Simulation summary

[Hf(C7H3NO4)(OH)2(H2O)2](aq), pentagonal bipyramidal, singlet, ligand bound by 2 carboxyl O and 1 ring N; ligand, in any protonation state: dipicolinate by ωB97M-V/SMD//B3LYP-D4 with no outer waters → lowest Wiberg bond index (WBI) among the Hf–carboxyl O bonds 0.42, maximum Hf–O(carboxyl) Wiberg bond index (WBI) 0.47, WBI(Hf–N_ring) 0.36, min. Hf–O(hydroxo) Wiberg bond order (WBO) 0.79, max. WBI(Hf–OH) 0.90, smallest Wiberg bond order among the Hf–OH2 bonds 0.32